Crystal, Space group, Case, Theory, Result
CaCuSb, P6_3/mmc, -, HSE06, "computed smallest direct band-gap energy Eg,dir 1.19 eV"
LiTeF5, C2, wavelength: 532, "crystal optics for second-harmonic generation (r2SCAN's bands, shifted to HSE06's gap)", birefringence (λ = 532 nm) 0.046; shortest wavelength generated by phase-matched frequency doubling 319 nm
BiGeAsO6, R3, -, HSE06, computed VBM–CBM gap 4.34 eV
Ni2Po2I, R-3m, -, r2SCAN, ΔEf -0.07 eV/atom
Ga2SnI4, C2/m, -, r2SCAN+rVV10, computed VBM–CBM gap 1.62 eV
Li2CuBr2Cl, Cmc2_1, -, r2SCAN+rVV10, density ρ 3.40 g/cc; decomposition energy (negative if stable) 36 meV per atom; cohesive energy (E_coh) 3.31 eV/atom
Na2Zr(OH)6, P-3, -, r2SCAN+rVV10, magnetic moment 0.00 μB/atom
MgSnGeO5, C2/c, -, r2SCAN, m*e along the lightest axis 0.32 m_0; m*e along the heaviest axis 0.34 m_0; electron effective mass for density of states calculations 0.32 m_0; vertical energy gap from the conduction band edge to the next band up 3.25 eV; minimum energy separation to the next conduction band for states near the CBM 3.11 eV; abs(Ec↑ − Ec↓) 0.00 eV
CaPtSi, I4_1md, -, r2SCAN, cell volume per atom 20.8 Å3/atom
WNiB2, Pmma, "(013) surface plane, spin-unpolarized", r2SCAN, E_vac − EF 4.75 eV
Ca2PF, Pmmn, -, r2SCAN, magnetic moment 0.00 μB/atom
NaAuZn, P4/nmm, -, PBE, ΔEf -0.26 eV/atom